1. gas-phase reaction Nb(NtBu)(OiPr)3 → Nb(NtBu)(OH)(OiPr)2 + propene: ωB97M(2)//PBE0-D3(BJ) (remark: not checked against measurements) single-step barrier height in enthalpy at 298 K 261.3 kJ mol⁻¹
2. the gas-phase dissociative electron attachment e⁻ + EtOH → C2H5 + OH⁻, parent molecule: ethanol: CCSD(T)//ωB97X-D3(BJ) (remark: not checked against measurements) thermodynamic energy threshold E_thr at 0 K 2.18 eV
3. Si–Br bond scission in adsorbed SiBr on Mo(110) with a Si precoverage of 14.3 × 10^14 cm⁻², 1.12 nm² of surface per periodic cell: rev-vdW-DF2 (remark: not checked against measurements; the surface itself rearranges; the layer rearranges into a higher form than its reference, and a lower one may exist) reaction energy relative to isolated adsorbed species, without coadsorbate interactions -0.17 eV
4. wurtzite ZnO (space group P63mc), vacancy of O next to interstitial H, net spin 1 μB at charge +2 and 0 μB at charge +1, in a metastable form at charge +1: HISS (remark: one charge is never the lowest (negative U); the pair isn't bound at some charges; such barriers missed their lab check, and real ones can be far lower) height of the crossing point above the initial-state minimum in the configuration coordinate diagram, electron capture at q = +2 0.18 eV, electron capture barrier from Marcus theory (initial charge state +2) 0.10 eV, classical barrier for hole capture at charge state +1 (configuration-coordinate diagram) 0.01 eV, Marcus barrier for hole capture in charge state +1 0.01 eV
5. missing O atom with F added, near the boundary of amorphous HfO2 on amorphous In3GaZn2O8, in the amorphous HfO2, 0.1 Å away from interface 1: HISS (remark: one site in one model; a lower structure may be missing; not checked against measurements) E_bind of F (isolated-atom reference, positive = stable against loss of the atom), E_F at the amorphous In3GaZn2O8 VBM 1.74 eV, binding energy of F relative to a free F atom (positive if bound), Fermi level at midgap of amorphous In3GaZn2O8 3.33 eV, binding energy with respect to atomic F (positive = exothermic binding) at E_F = E_C of amorphous In3GaZn2O8 4.92 eV
6. InGaZnO4:W (R3m, 25% substitution on the In site, [W] = 3.1×10²¹ cm⁻³), crystal with separate Ga and Zn layers, neutral dopants in a periodic supercell, undoped r2SCAN lattice parameters, without SOC: r²SCAN (remark: the same calculation in HSE06 missed its lab check; dopant states pin the Fermi level, so the carrier count is an estimate) calculated bandgap shift upon doping, measured between the host-like band edges 0.125 eV
7. w-AlN:Cr with Cr at 4.17% of cation sites, fully relaxed, single Al46Cr2N48 SQS: r²SCAN (remark: not checked against measurements) a-axis lattice constant 3.118 angstrom, unit-cell parameter c 4.972 angstrom
8. SnBr4 adsorbed on bare Cu(111), coverage 1.14 per nm², reacted: split into SnBr2 (on Cu) and 2 × Br (on Cu), 2 Br-Sn bonds opened: r2SCAN+rVV10 (remark: this method missed its lab check) reaction energy for chemisorption from the gas, with reaction at the surface (negative = exothermic) -4.36 eV
9. gaseous GaMe2(nPr), name: dimethyl(propyl)gallium: ωB97X-D3(BJ) Ga–C distance (center to ligand) 1.977 angstrom, smallest carbon–gallium–carbon angle 119 deg, largest C–Ga–C bond angle 121 deg
10. dissociation step *AlH(CH3)2Cl → *AlH(CH3)Cl + *CH3 on the Al-terminated (001) facet of theta-phase CuAl2: harmonic transition-state theory on r2SCAN+rVV10//rev-vdW-DF2 (remark: the same calculation in rev-vdW-DF2 missed its lab check on barriers; an adsorbate has partly split) 200 °C forward rate constant, log10(k/s⁻¹) 7.6, 300 °C forward rate constant, log10(k/s⁻¹) 8.3, 400 °C forward rate constant, log10(k/s⁻¹) 8.8
11. HfO2 (polar orthorhombic Pca2₁) doped with Mg on 3.12% of the cation sublattice and charge-balanced by vacancies on 1.56% of O sites, (001)-oriented film, ε = -1% (biaxial), one Hf31MgO63 special quasirandom structure, monodomain, x1 along the long cell axis, x3 along P referenced to fluorite: LDA (remark: not checked against measurements) piezoelectric charge constant d33,f of a clamped film, perpendicular to the film plane -2.50 pm/V
12. w-GaN:Sc with Sc at 16.7% of cation sites, (0001) film, equibiaxial strain +1%, one SQS realization, cell contents Ga40Sc8N48: LDA (remark: not checked against measurements) static k value perpendicular to the c-axis at fixed strain 10.60, clamped static relative permittivity along the c axis 12.35